Calculated properties

When SiCl2F adsorbate on the silicon-terminated (111) face of TiSi2 in the C54 structure is calculated with rev-vdW-DF2, the shortest interfacial Si–Ti bond, adsorbate Si to surface Ti is 2.61 angstrom, the shortest bond from adsorbate Si to surface Si is 2.93 angstrom, the intramolecular F–Si bond length of the adsorbed species is 1.62 angstrom and the longest Si–Cl bond in the adsorbed species is 2.13 angstrom.